formula & system & method & remark & C 1s binding energy (referenced to the vacuum level of the adsorbate-free surface, calibrated to one measured line) [eV] \\
\hline
α-cristobalite SiO2 (101) with silanol number αOH = 4.9 nm⁻² (single silanols) & C atom (bonded to 3 H and C; one of 3 alike) of intact adsorbed AlEt3, θ = 0.61 nm⁻² & HSE06 ΔSCF on r²SCAN+rVV10 geometries & its lab check passed, but had no case like this & 289.44 \\